RuCo2NiSi8 in No. 160, -1.5% strain applied along the [11-20] axis
functional: SevenNet-0 (machine-learned potential)
strain-induced change in total energy: 0.281 meV/atom
stress along the uniaxial loading direction (positive for tension): -0.408 GPa

CdGa2SnO6 in No. 164, ε_biax = -1% in the (0001) plane
functional: PBE+D3(BJ)
strain-induced change in total energy: 1.441 meV/atom
average of the two in-plane principal stresses (tension taken as positive): -1.932 GPa

L12-ordered Au3Cu, uniaxially strained by +2% along [001], zero transverse strain
functional: EAM (force field)
strain-induced change in total energy: 3.533 meV/atom
stress along the uniaxial loading direction (positive for tension): 3.536 GPa

NbW3Si8 in No. 65, +1% strain applied along the [010] axis
functional: MACE-MPA-0 (machine-learned potential)
strain-induced change in total energy: 2.398 meV/atom
stress along the uniaxial loading direction (positive for tension): 5.591 GPa

NaCO2 in No. 14, -0.5% strain applied along the [010] axis
functional: WC
strain-induced change in total energy: 0.068 meV/atom
stress along the uniaxial loading direction (positive for tension): -0.369 GPa

CoNiCu in No. 107, uniaxially strained by +1% along [110], zero transverse strain
functional: EAM (force field)
strain-induced change in total energy: 0.730 meV/atom
stress along the uniaxial loading direction (positive for tension): 2.041 GPa

MnFe2Ni3 in No. 123, +1% (001) biaxial strain, out-of-plane dimension fixed
functional: MACE-MPA-0 (machine-learned potential)
strain-induced change in total energy: 1.982 meV/atom
average of the two in-plane principal stresses (tension taken as positive): 2.707 GPa

Sn6SSe3Te2 in No. 12, ε_biax = -1.2% in the (001) plane
functional: PET-OMat-S (machine-learned potential)
strain-induced change in total energy: 1.533 meV/atom
average of the two in-plane principal stresses (tension taken as positive): -0.724 GPa

BaSrTi2O6 in Cm, -0.5% uniaxial strain along [010]
functional: rigid-ion Morse (force field)
remark: doubtful
strain-induced change in total energy: 0.135 meV/atom
stress along the uniaxial loading direction (positive for tension): -0.720 GPa

Au3PdCu4Sn4 in No. 38, -1.5% strain applied along the [100] axis
functional: PBEsol
remark: doubtful
strain-induced change in total energy: 1.956 meV/atom

ScGa2In3N6 in No. 12, +2% strain applied along the [001] axis
functional: MACE-MPA-0 (machine-learned potential)
strain-induced change in total energy: 3.645 meV/atom
stress along the uniaxial loading direction (positive for tension): 4.919 GPa

ordered CdSe0.25Te0.75 in No. 156, ε_biax = +1% in the (0001) plane
functional: PET-OMAD-S (machine-learned potential)
strain-induced change in total energy: 1.524 meV/atom
average of the two in-plane principal stresses (tension taken as positive): 0.703 GPa

PdNi3Ge2Si2 in No. 6, +2% strain applied along the [001] axis
functional: MACE-MPA-0 (machine-learned potential)
strain-induced change in total energy: 1.879 meV/atom
stress along the uniaxial loading direction (positive for tension): 2.277 GPa

Ba3ZrTi2O9 in P4/mmm, +3% biaxial strain in the (100) plane
functional: rigid-ion Morse (force field)
strain-induced change in total energy: 21.35 meV/atom
average of the two in-plane principal stresses (tension taken as positive): 7.942 GPa

HfWO4 in No. 7, shear strain of +4.5% between the [001] and [010] directions
functional: PBEsol
strain-induced change in total energy: 8.806 meV/atom
stress in shear: 5.770 GPa

ordered Sn0.25Ge0.625Si0.125 in No. 160, ε_biax = -1% in the (0001) plane
functional: GFN1-xTB (tight binding)
strain-induced change in total energy: 1.577 meV/atom
average of the two in-plane principal stresses (tension taken as positive): -0.895 GPa

EuPd2Ge2 in P4/nmm, +0.75% biaxial strain in the (110) plane
functional: PET-OMat-S (machine-learned potential)
strain-induced change in total energy: 0.664 meV/atom
average of the two in-plane principal stresses (tension taken as positive): 0.719 GPa

GaAl3O6 in R3, +2% uniaxial strain along [0001]
functional: PBEsol
strain-induced change in total energy: 3.970 meV/atom
stress along the uniaxial loading direction (positive for tension): 7.465 GPa

TiNb2CN2 in No. 107, -0.8% strain applied along the [001] axis
functional: PET-OMat-S (machine-learned potential)
strain-induced change in total energy: 1.026 meV/atom
stress along the uniaxial loading direction (positive for tension): -3.839 GPa

Ti2NbMo3 in No. 65, ε_biax = +1.2% in the (001) plane
functional: MACE-MPA-0 (machine-learned potential)
strain-induced change in total energy: 3.767 meV/atom
average of the two in-plane principal stresses (tension taken as positive): 3.051 GPa

SnSe, nanosheet, biaxially strained in plane by +0.75%
functional: PBE
strain-induced change in total energy: 1.144 meV/atom
mean normal membrane stress (tension positive): 0.524 N/m

TaW2SnSe3S5 in P3m1, +2.4% biaxial strain in the (0001) plane
functional: PBE+D3(BJ)
remark: doubtful
strain-induced change in total energy: 11.58 meV/atom

2H-WSe2 in No. 194, ε_biax = -1.5% in the (0001) plane
functional: MACE-MPA-0+D3(BJ) (machine-learned potential)
strain-induced change in total energy: 6.550 meV/atom
average of the two in-plane principal stresses (tension taken as positive): -3.502 GPa

HfZr2S6 in No. 164, ε_biax = -3% in the (0001) plane
functional: PBEsol
strain-induced change in total energy: 21.61 meV/atom
average of the two in-plane principal stresses (tension taken as positive): -4.323 GPa